DFT-HSE06 predicts that Sn2GeZnO4 (Pm) (remark: doubtful: it includes the strain energy of another functional's geometry) has a formation energy of -1.15 eV/atom.
DFT-PBEsol predicts that AlWTiHf2N5 (Imm2, No. 44) has a formation energy of -1.41 eV/atom.
PET-OMat-S (machine-learned potential) gives MoFeB2 (Pnma, No. 62) a formation energy of -0.34 eV/atom.
DFT (LDA) gives Tl2MnF6 (P-3m1) a formation energy of -2.52 eV/atom.
SevenNet-l3i5 (machine-learned potential) predicts that In6NP4As (P3m1, No. 156) has a formation energy of -0.09 eV/atom.
DFT-HSE06 predicts that CdHfNbC (P2/m, No. 10) has a formation energy of -0.54 eV/atom.
DFT-r2SCAN predicts that YNiCu (Pmma, No. 51) has a formation energy of -0.30 eV/atom.
DFT-PBEsol gives KMg4Bi3 (P4/mmm, No. 123) a formation energy of -0.35 eV/atom.
r²SCAN+D3(BJ) gives C12H12N2Te2 (P-1, No. 2) (remark: doubtful: the cell isn't fully relaxed) a formation energy of -0.01 eV/atom.
DFT-HSE06 predicts that Ba2MgS3 (P-3m1, No. 164) has a formation energy of -1.92 eV/atom.
DFT-r2SCAN gives RbLaAs (Imm2, No. 44) a formation energy of -0.64 eV/atom.
LAK predicts that Pb2PdO3 (Immm) (remark: doubtful: it includes the strain energy of another functional's geometry) has a formation energy of -1.06 eV/atom.
DFT-PBEsol predicts that CoPt2Cu (P4/mmm, No. 123) has a formation energy of -0.12 eV/atom.
DFT-HSE06 gives Cs6OSe2 (P-3m1) a formation energy of -1.07 eV/atom.
r²SCAN+rVV10 predicts that C5RuSe5 (C2/c, No. 15) has a formation energy of 1.05 eV/atom.
DFT-r2SCAN gives NbMoN2 (P-3m1) a formation energy of -0.85 eV/atom.